{"compound": "Fe-doped antipolar orthorhombic Pbca Hf0.5Zr0.5O2 with 18.8% Fe on the cation sites and 4.69% charge-compensating O vacancies on the O sites", "system": "fully relaxed Hf13Zr13Fe6O61 supercell, one special quasi-random structure", "method": "r2SCAN+rVV10", "mean q_B(Fe) [e]": 1.84, "mean q_B(Hf) [e]": 2.72, "mean q_B(Zr) [e]": 2.68, "mean q_B(O) [e]": -1.33}
{"compound": "O-deficient, Fe-doped monoclinic HfO2 (P21/c), 18.8% of cation sites holding Fe and 4.69% of O sites empty for charge neutrality", "system": "fully relaxed Hf26Fe6O61 supercell, one special quasi-random structure", "method": "r2SCAN+rVV10", "mean q_B(Fe) [e]": 1.86, "mean q_B(Hf) [e]": 2.71, "mean q_B(O) [e]": -1.34}